| formula | space group | theory | magnetization M [μB/atom] |
|---|---|---|---|
| La2LiAsO6 | #148 | r2SCAN meta-GGA | 0.00 |
| VMgSiO4 | #62 | r2SCAN meta-GGA | 0.00 |
| CrLi2Cl4 | #65 | DFT (PBE) | 0.00 |
| BiNaK2 | #194 | r2SCAN+rVV10 | 0.00 |
| C3Se2Cl4 | #11 | r2SCAN+rVV10 | 0.00 |
| Nb3Hf2BC4 | #63 | r2SCAN meta-GGA | 0.00 |
| RhAs2 | #14 | DFT (PBE) | 0.00 |
| K2Si3S7 | P1 | r2SCAN meta-GGA | 0.00 |
| NiPbO3 | #62 | PBE+U | 0.00 |
| ZnCl2 | #33 | r2SCAN+rVV10 | 0.00 |
| EuLiSb | #194 | r2SCAN+rVV10 | 2.33 |
| BaAuIn | P63/mmc | r2SCAN meta-GGA | 0.00 |